Simulation summary

With harmonic free energies on rev-vdW-DF2, we obtain for an overlayer of I atoms on the mixed Mo/Si termination of tetragonal MoSi$_2$(110) (surface cell area 1.25 nm²) (remark: not checked against measurements; rough, and ignores reactions) a thermodynamic equilibrium coverage (T = 200 °C, p = 10 Pa I2) of 5.6 per nm², a thermodynamic equilibrium coverage (T = 300 °C, p = 10 Pa I2) of 5.6 per nm² and a thermodynamic equilibrium coverage (T = 400 °C, p = 10 Pa I2) of 5.6 per nm².

Calculations on Br-adatom-covered HfSi(210) (Si-terminated, axes b < c < a) (surface cell area 1.07 nm²) with harmonic free energies on r²SCAN+rVV10//rev-vdW-DF2 (remark: not checked against measurements; rough, and ignores reactions) yield a thermodynamic equilibrium coverage (T = 200 °C, p = 10 Pa Br$_2$) of 8.4 per nm², a thermodynamic equilibrium coverage (T = 300 °C, p = 10 Pa Br$_2$) of 7.5 per nm² and a thermodynamic equilibrium coverage (T = 400 °C, p = 10 Pa Br$_2$) of 7.5 per nm².

Calculations on an adlayer of PF3 on Al-terminated NiAl(100) (1.0 nm² cell) with harmonic free energies on RPBE//rev-vdW-DF2 (remark: not checked against measurements; rough, and ignores reactions) yield a thermodynamic equilibrium coverage (T = 300 °C, p = 10 Pa PF$_3$) of 1.0 per nm² and a thermodynamic equilibrium coverage (T = 400 °C, p = 10 Pa PF$_3$) of 0.0 per nm².